Computed values

With PBEsol+DMFT, we obtain for rubidium iron fluoride (Rb2FeF5) in P4/mmm, No. 123 (remark: not the ground state) a max. long-lived d moment (PM state) of 4.794 μ_B and a largest unscreened (instantaneous) d-shell local moment of 4.813 μ_B. Calculations on P_B in cobalt gallium boride (Co21Ga2B6) in Fm-3m, No. 225 (1 out of 6) with PBEsol+DMFT yield a max. long-lived d moment (PM state) of 0.752 μ_B and a largest unscreened (instantaneous) d-shell local moment of 1.646 μ_B. Calculations on Fe substituting for Ti (site 2 of 2) in ZrTi4N2 in R-3m (1 in 16) with PBEsol+DMFT yield a max. long-lived d moment (PM state) of 1.400 μ_B and a largest unscreened (instantaneous) d-shell local moment of 2.291 μ_B. Calculations on the (100) surface of titanium vanadium oxide (TiVO4) in Pmma, No. 51 (5.7 Å thick layer) with PBEsol+DMFT yield a max. long-lived d moment (PM state) of 0.916 μ_B and a largest unscreened (instantaneous) d-shell local moment of 1.697 μ_B. Calculations on the La-Ir-Zn-Pd compound La2Ir2ZnPd in C2/m, No. 12 with PBEsol+DMFT yield a max. long-lived d moment (PM state) of 0.003 μ_B, a largest unscreened (instantaneous) d-shell local moment of 0.742 μ_B and a m*/m_band of 1.003. Calculations on neutral H_i in Cr-Al compound CrAl8 in I4/mmm, No. 139 (simulation box of 27 atoms) with PBEsol+DMFT yield a max. long-lived d moment (PM state) of 2.666 μ_B and a largest unscreened (instantaneous) d-shell local moment of 3.132 μ_B. Calculations on barium manganese tungsten oxide (Ba3Mn2WO9) in P-3m1, No. 164 with PBEsol+DMFT yield a max. long-lived d moment (PM state) of 3.924 μ_B and a largest unscreened (instantaneous) d-shell local moment of 4.053 μ_B. With PBEsol+DMFT, we obtain for the Fe-Ir-Pt-Al compound Fe6IrPtAl8 in I4/mmm, No. 139 a max. long-lived d moment (PM state) of 0.659 μ_B, a largest unscreened (instantaneous) d-shell local moment of 1.744 μ_B and a m*/m_band of 1.642. With PBEsol+DMFT, we obtain for the Zr-Co-Pt-Al compound Zr3Co2PtAl3 in P-62m, No. 189 a max. long-lived d moment (PM state) of 0.177 μ_B, a largest unscreened (instantaneous) d-shell local moment of 1.455 μ_B and a m*/m_band of 1.179. Calculations on Ti2CrMoC4 in P-1 with PBEsol+DMFT yield a max. long-lived d moment (PM state) of 0.773 μ_B and a largest unscreened (instantaneous) d-shell local moment of 2.073 μ_B. Calculations on the (001) surface of ScNiP in Pnma (7.0 Å film) with PBEsol+DMFT yield a max. long-lived d moment (PM state) of 0.058 μ_B, a largest unscreened (instantaneous) d-shell local moment of 1.000 μ_B and a m*/m_band of 1.103. Calculations on neutral Va_Cr (14-fold site) in Cr-Ir compound Cr5Ir in P4/mmm, No. 123 (simulation box of 24 atoms) with PBEsol+DMFT yield a max. long-lived d moment (PM state) of 0.432 μ_B and a largest unscreened (instantaneous) d-shell local moment of 2.034 μ_B. With PBEsol+DMFT, we obtain for scandium molybdenum oxide (ScMoO2) in R-3m, No. 166 a max. long-lived d moment (PM state) of 0.601 μ_B, a largest unscreened (instantaneous) d-shell local moment of 2.044 μ_B and a m*/m_band of 1.529. With PBEsol+DMFT, we obtain for Ag_In (site 1 of 2) in Ti-In compound Ti2In5 in P4/mbm, No. 127 (1 out of 20) a max. long-lived d moment (PM state) of 0.452 μ_B and a largest unscreened (instantaneous) d-shell local moment of 1.717 μ_B. Calculations on Ti3Ir3Si2Ge in P-6 with PBEsol+DMFT yield a max. long-lived d moment (PM state) of 0.151 μ_B, a largest unscreened (instantaneous) d-shell local moment of 1.599 μ_B and a m*/m_band of 1.135. Calculations on Cd4MnSe4Te in I-4, No. 82 with PBEsol+DMFT yield a max. long-lived d moment (PM state) of 4.816 μ_B and a largest unscreened (instantaneous) d-shell local moment of 4.836 μ_B. With PBEsol+DMFT, we obtain for the (010) surface of tungsten molybdenum vanadium oxide (W2MoVO8) in Cmmm, No. 65 (6.8 Å thick layer) a max. long-lived d moment (PM state) of 2.574 μ_B and a largest unscreened (instantaneous) d-shell local moment of 2.789 μ_B. With PBEsol+DMFT, we obtain for Cu_Ge (4-fold site) in Ge3N4 in I41/amd, No. 141 (1 out of 12) a max. long-lived d moment (PM state) of 0.018 μ_B and a largest unscreened (instantaneous) d-shell local moment of 0.393 μ_B. Calculations on Cr_Pt (site 2 of 2) in hafnium tin platinum selenide (HfSnPt2Se8) in P2/m, No. 10 (1 out of 4) with PBEsol+DMFT yield a max. long-lived d moment (PM state) of 3.215 μ_B and a largest unscreened (instantaneous) d-shell local moment of 3.442 μ_B. With PBEsol+DMFT, we obtain for Ti3Au5 in P4/mmm a max. long-lived d moment (PM state) of 0.422 μ_B, a largest unscreened (instantaneous) d-shell local moment of 1.699 μ_B and a m*/m_band of 1.407. Calculations on the (0001) surface of manganese gallium silicide (Mn2Ga2Si) in P-3m1, No. 164 (14.9 Å thick layer) with PBEsol+DMFT yield a max. long-lived d moment (PM state) of 2.916 μ_B and a largest unscreened (instantaneous) d-shell local moment of 3.209 μ_B. With PBEsol+DMFT, we obtain for S substituting for Te in CrPd5Te in P4/mmm (1 in 4) (remark: not the ground state) a max. long-lived d moment (PM state) of 4.518 μ_B and a largest unscreened (instantaneous) d-shell local moment of 4.581 μ_B. With PBEsol+DMFT, we obtain for neutral Va_Ga (8-fold site) in Y-Rh-Ni-Ga compound YRh4NiGa2 in P4/mmm, No. 123 (simulation box of 32 atoms) a max. long-lived d moment (PM state) of 0.569 μ_B and a largest unscreened (instantaneous) d-shell local moment of 1.211 μ_B. With PBEsol+DMFT, we obtain for the (100) surface of sodium chromium oxide (Na3CrO4) in I-42m, No. 121 (7.5 Å thick layer) a max. long-lived d moment (PM state) of 1.836 μ_B and a largest unscreened (instantaneous) d-shell local moment of 2.234 μ_B.